Simulation summary

We ran PBE+D3(BJ) on a neutral Se vacancy (site 4 of 10) in Hf2Ta2TiSe10 [P3m1] (45-atom cell) and found that its density of states within about 0.4 eV of the Fermi level is 0.434 states/eV per atom.
We ran GGA-PBEsol on Al replacing Pb (AlPb) in lead silicide (PbSi₅) [#156] (1 out of 4) and found that its density of states within about 0.4 eV of the Fermi level is 0.120 states/eV per atom.
Experiment gives Cu (Fm-3m) a plasma energy of 9 eV (approximate, Drude plasma energy). When Cu is calculated with PW91, the density of states within about 0.4 eV of the Fermi level is 0.311 states/eV per atom, the Drude plasma energy (mean over directions) is 9.093 eV and the resistivity times mean free path, ρλ (mean over directions) is 6.764 10⁻¹⁶ Ω m².
When Cl replacing C (ClC) in Zr₂InC MAX phase (1 out of 8) is calculated with GGA-PBE, the density of states within about 0.4 eV of the Fermi level is 0.375 states/eV per atom.
When C substituting for N (next to 1 Nb and 4 Ta) in Ta5NbN6 [P-62m] (5.56% C) is calculated with r2SCAN meta-GGA, the density of states within about 0.4 eV of the Fermi level is 0.085 states/eV per atom.
When Sb replacing Se (SbSe) (site 7 of 7) in Nb₂W₂SSe₇ [#6] (14.3% Sb-doped) is calculated with r2SCAN+D3(BJ), the density of states within about 0.4 eV of the Fermi level is 0.339 states/eV per atom.
We ran LAK on Pb replacing Sb (PbSb) in manganese platinum antimonide (MnPtSb) [#216] (1 out of 8) and found that its density of states within about 0.4 eV of the Fermi level is 0.329 states/eV per atom, its spin polarisation near the Fermi level is 33.99 %, its net spin moment of the cell is 32.83 μB and its largest spin moment on one atom is 4.202 μB.
When Ta replacing Zr (TaZr) (site 1 of 2) in hafnium zirconium titanium silicide (HfZr₂TiSi₄) [#6] (25% Ta-doped) is calculated with GGA-PBEsol, the density of states within about 0.4 eV of the Fermi level is 0.349 states/eV per atom.
We ran vdW-DF-C09 on Ga replacing Al (GaAl) in indium aluminum phosphide (In₂AlP₃) [#164] (1 out of 4) and found that its density of states within about 0.4 eV of the Fermi level is 0.420 states/eV per atom.
We ran GGA-PBE on ruthenium silicide (RuSi) [#166] and found that its density of states within about 0.4 eV of the Fermi level is 0.154 states/eV per atom.
When the neutral Ta vacancy (VTa) (6-fold site) in zirconium tantalum aluminum carbide (Zr₃Ta₃Al₂C₄) [#164] (36-atom simulation cell) is calculated with GGA-PBEsol, the density of states within about 0.4 eV of the Fermi level is 0.377 states/eV per atom.
We ran GGA-PBE on tantalum tungsten sulfide (TaWS₄) [#187] (remark: doubtful) and found that its density of states within about 0.4 eV of the Fermi level is 0.329 states/eV per atom.
When Bi substituting for Te (site 1 of 2) in Pt3Se4Te2 [P3m1] (1 in 8) is calculated with GGA-PBE, the density of states within about 0.4 eV of the Fermi level is 0.294 states/eV per atom.
We ran r2SCAN meta-GGA on Zr replacing Hf (ZrHf) (6-fold site) in hafnium silicide (Hf₃Si₂) [#127] (16.7% Zr-doped) and found that its density of states within about 0.4 eV of the Fermi level is 0.634 states/eV per atom.
When vanadium replacing Ta in tungsten tantalum telluride (WTaTe₄) [#187] (1 out of 4) is calculated with rev-vdW-DF2, the density of states within about 0.4 eV of the Fermi level is 0.404 states/eV per atom, the spin polarisation near the Fermi level is -5.71 %, the net spin moment of the cell is 1.785 μB and the largest spin moment on one atom is 1.194 μB.
When InGaSbBi [#160] is calculated with PBE+D3, the density of states within about 0.4 eV of the Fermi level is 0.117 states/eV per atom.
When NbMoSe₂Te₂ [#187] is calculated with r2SCAN+rVV10 (remark: doubtful), the density of states within about 0.4 eV of the Fermi level is 0.475 states/eV per atom.
When tin silicide (Sn₃Si) [#115] is calculated with GGA-PBEsol, the density of states within about 0.4 eV of the Fermi level is 0.438 states/eV per atom, the Drude plasma energy (mean over directions) is 8.730 eV, the Drude plasma energy (in the basal plane) is 8.940 eV, the Drude plasma energy (along c) is 8.295 eV, the resistivity times mean free path, ρλ (mean over directions) is 8.438 10⁻¹⁶ Ω m² and the resistivity times mean free path, ρλ (in the basal plane) is 8.213 10⁻¹⁶ Ω m².
When N replacing O (NO) (site 1 of 4) in beryllium copper oxide (BeCu₃O₄) [#156] (6.25% N-doped) is calculated with GGA-PBEsol, the density of states within about 0.4 eV of the Fermi level is 0.806 states/eV per atom, the spin polarisation near the Fermi level is -3.69 %, the net spin moment of the cell is 1.72 μB and the largest spin moment on one atom is 0.387 μB.
We ran r2SCAN+rVV10 on HfGe [P-3m1] and found that its density of states within about 0.4 eV of the Fermi level is 0.572 states/eV per atom.
When Ga substituting for Si in ZnSiSb2 [P3m1] (25% Ga) is calculated with DFT-LDA, the density of states within about 0.4 eV of the Fermi level is 0.217 states/eV per atom.
We ran GGA-PBE on a neutral Ge antisite on the Si site (GeSi) (site 2 of 3) in Sn₂Si₃C₄Ge [#8] (30-atom simulation cell) and found that its density of states within about 0.4 eV of the Fermi level is 0.164 states/eV per atom.
When P replacing S (PS) in NbSSe [#160] (14.3% P-doped) is calculated with PBE+D3(BJ), the density of states within about 0.4 eV of the Fermi level is 0.502 states/eV per atom.
We ran vdW-DF-cx on Ti replacing Hf (TiHf) in C15 HfZn₂ (1 out of 8) (remark: doubtful) and found that its density of states within about 0.4 eV of the Fermi level is 0.907 states/eV per atom.